Simulation summary

Compound, Symmetry, Theory, Magnetic moment [μB per atom]
copper gallium titanium selenide Cu3GaTiSe4, "P-43m, cubic", r²SCAN, 0.00